When tetragonal perovskite TiBaO₃ is calculated with r²SCAN, the ΔEf is -3.41 eV/atom. Experiment gives it a formation enthalpy of -397.6 kcal/mol (298 K).
We ran HSE06+D3 on InAl2P3 (Cc) and found that its ΔEf is -0.55 eV/atom.
When Sc₂B (R3̄m) is calculated with r²SCAN, the ΔEf is -0.10 eV/atom.
We ran r²SCAN on Sm₄BaSi₃O₁₂Se (P6₃) and found that its ΔEf is -3.38 eV/atom.
When Fe₁₄MnGe (Cmmm) is calculated with r²SCAN, the ΔEf is 0.00 eV/atom.
We ran r²SCAN on Mo₅V (Cmmm) and found that its ΔEf is -0.08 eV/atom.
When Sc₄SbS₃ (R3̄m) is calculated with r2SCAN+rVV10, the ΔEf is -1.86 eV/atom.
When kyanite (Al₂SiO₅) is calculated with r²SCAN, the ΔEf is -3.21 eV/atom. In the lab, it shows a formation enthalpy of -2591.7 kJ/mol (kyanite, 298.15 K).
When RuZrSb (F4̄3m) is calculated with GGA-PBEsol, the ΔEf is -0.57 eV/atom.
We ran HSEsol on Sn₄MgPb₁₁Te₁₆ (Cm) and found that its ΔEf is -0.43 eV/atom.
We ran r2SCAN+rVV10 on PdNa₂F₅ (P2₁/c) and found that its ΔEf is -2.30 eV/atom.
When AlCo₂Fe₂ (I4/mmm) is calculated with r²SCAN, the ΔEf is -0.29 eV/atom.